DFT results

| Crystal | Space group | System | Functional | Remark | Result |
|---|---|---|---|---|---|
| Mo3VS5Se3 | P3m1 | - | r2SCAN+D3(BJ) | - | density of states within about 0.4 eV of the Fermi level 0.103 states/eV per atom; spin polarisation near the Fermi level -45.93 %; largest spin moment on one atom 0.954 μB |
| Ta2Rh(100) surface | I4/mcm | 12.5 Å thick | GGA-PBEsol | - | density of states within about 0.2 eV of the Fermi level 0.949 states/eV per atom |
| WMoS3Se | Cm | neutral molybdenum self-interstitial (Mo_i), supercell of 36 atoms | HSE06+D3(BJ) | - | theoretical gap between filled and empty levels 0.468 eV |
| Y3AuZn2 | P4/mmm | (110) surface, 10.0 Å film | GGA-PBEsol | - | work function 3.5 eV |
| NaAuS2O8 | P21/c | neutral sulfur self-interstitial (S_i), supercell of 48 atoms | PBEsol0 | doubtful | theoretical widest gap near the Fermi level 2.654 eV |
| FeIr3 | Pm-3m | molybdenum at the iron position (Mo_Fe), dopant: Mo, 25% | BEEF-vdW | - | density of states within about 0.4 eV of the Fermi level 0.963 states/eV per atom; spin polarisation near the Fermi level 11.37 %; net spin moment of the cell 10.2 μB; largest spin moment on one atom 2.810 μB |
| Y5NiAu4(101) surface | P4/mmm | 6.9 Å thick | PET-OMat-S (machine-learned potential) | - | surface energy 1.0 J/m² |
| Al3BN2P2 | P-4m2 | - | r²SCAN | - | lattice constant a 3.322 Å; lattice constant c 9.336 Å |
| FePdNi2N | P4/mmm | carbon at the nitrogen position (C_N), 1/6 substitution | GGA-PBEsol | - | density of states within about 0.4 eV of the Fermi level 1.002 states/eV per atom; spin polarisation near the Fermi level -40.31 %; net spin moment of the cell 22.62 μB; largest spin moment on one atom 2.557 μB |
| Ga4AlAsSb4(010) surface | Cm | 4.3 Å thick | GGA-PBEsol | - | theoretical band gap 1.1 eV |
| Ca2SnBiO6 | R3 | neutral Ca vacancy (site 1 of 2), 30-atom cell, from the pure elements | r²SCAN | - | formation energy 7.1 eV |
| CaSn2Te3(010) surface | Immm | 9.4 Å thick | PET-OMat-S (machine-learned potential) | - | surface energy 0.2 J/m² |
| CaCuAs | P31m | Cd substituting for Cu, 1 in 9 | r²SCAN | - | lattice constant a 6.861 Å; lattice constant c 4.287 Å; mean distance from the doped site to its 12 nearest neighbours 3.076 Å; change in volume per atom 3.151 % |
| HfPtSi2 | Pmn21 | (010) surface, 5.7 Å film | LDA | doubtful | density of states within about 0.2 eV of the Fermi level 0.395 states/eV per atom |
| Ag3PTe4 | Pmn21 | - | r²SCAN | - | formation energy 0.0 eV per atom |
| Ir5Pt(110) surface | P4/mmm | 7.7 Å thick | MS-PBEl | doubtful: it includes the strain energy of another functional's geometry | surface energy 3.1 J/m² |